DFT results

* zinc-blende SiC, yttrium dopant on a silicon site: HSE06 hybrid DFT (remark: not checked against measurements) emission width at 300 K (electron capture at charge 0) 0.52 eV
* monoclinic HfO2, fluorine dopant on an oxygen site, at the 4e position, surrounded by 3 hafnium and 1 oxygen atoms averaging 2.19 Å away: DD-RSH-CAM (remark: a charge may not be stable; this method missed its lab check on levels) emission width at 300 K (hole capture at charge 0) 0.68 eV
* C (Fd-3m), interstitial Ar: DD-RSH-CAM (remark: the carriers may be the host's own; a lower state may be missing; this method missed its lab check on levels) emission width at 300 K (electron capture at charge +1) 0.35 eV
* alpha-quartz SiO2 (P3221, trigonal), nitrogen dopant on an oxygen site: DD-RSH-CAM (remark: this method missed its lab check on levels) emission width at 300 K (hole capture at charge -1) 0.95 eV
* tetragonal PbTiO3, yttrium dopant on a titanium site: DD-RSH-CAM (remark: not converged with the cell's size; this method missed its lab check on levels) emission width at 300 K (electron capture at charge 0) 0.59 eV
* β-Si3N4, titanium at an interstitial site: DD-RSH-CAM (remark: a lower state may be missing; this method missed its lab check on levels) emission width at 300 K (hole capture at charge +1) 0.54 eV
* 2H-MoTe2 (P63/mmc), Cl on Te's site: HSE06 hybrid DFT (remark: a less sure level; a lower state may be missing; this method missed its lab check on levels) emission width at 300 K (hole capture at charge 0) 0.29 eV
* HfZrO4 (Cmmm), Co on Zr's site: HSE06 hybrid DFT (remark: this method missed its lab check on levels) emission width at 300 K (electron capture at charge -1) 0.72 eV